Simulation summary

compound; symmetry; system; theory; result
(11-20)-oriented CHfNTi surface; R-3m, no. 166; 7.8 Å thick layer; PBE; density of states within about 0.2 eV of the Fermi energy 0.317 states/eV per atom
Au5Ag; -; (110) film, about 8 Å thick ({210} on the underlying cubic axes); rev-vdW-DF2; density of states within about 0.2 eV of the Fermi energy 0.306 states/eV per atom
(110)-oriented CoFe2Pd surface; P4/mmm, no. 123; 5.7 Å thick layer; PBEsol; "density of states within about 0.2 eV of the Fermi energy 0.694 states/eV per atom; highest spin moment of any atom 2.939 Bohr magnetons"
(100)-oriented orthorhombic Cu2GeSe3 surface; -; 6.1 Å thick layer; r²SCAN; density of states within about 0.2 eV of the Fermi energy 0.374 states/eV per atom